[r²SCAN] InGaZnO4 quenched into the amorphous state at 3 K ps⁻¹, O atom (bonded to 2 In and 1 Ga; to 2 In, 1 Ga and 1 Zn without the defect; 3.36 Å from the defect) at an O vacancy (charge 0; the missing O was bonded to 1 In, 1 Ga and 1 Zn; nearest metals In at 1.7 Å, Zn at 2.0 Å, Ga at 2.1 Å, Zn at 2.8 Å and Ga at 3.1 Å) (remark: not checked against measurements; a learned potential made the glass; it may ionize in a larger cell; with the core hole its sign may differ): initial-state contribution to the O 1s binding energy shift from the average over O atoms in the defect-free film = -0.14 eV, ΔE_B(O 1s, initial state) with respect to the same site in the defect-free cell = -0.07 eV